Calculated properties

| Crystal | Space group | Method | Result | experiment |
|---|---|---|---|---|
| AlI2Cl5 | Pmn21 | r2SCAN+rVV10 | calculated density 2.77 g/cm³; formation energy with respect to competing phases 121 meV per atom; atomisation energy per atom 2.58 eV per atom | - |
| RbGa7 | R-3m | DFT (r2SCAN) | calculated density 5.30 g/cm³; formation energy with respect to competing phases -37 meV per atom; atomisation energy per atom 2.73 eV per atom; total density of states (TDOS) at EF 0.20 per eV per atom | - |
| FeIr3 | Pm-3m | DFT (r2SCAN) | calculated density 19.05 g/cm³; formation energy with respect to competing phases 31 meV per atom; atomisation energy per atom 6.59 eV per atom; total density of states (TDOS) at EF 0.93 per eV per atom | density 19.3 g/cm³ (chengdeite, X-ray density) |
| AgInGeS4 | I-4 | r2SCAN+rVV10 | calculated density 4.40 g/cm³; formation energy with respect to competing phases -5 meV per atom; atomisation energy per atom 3.67 eV per atom | - |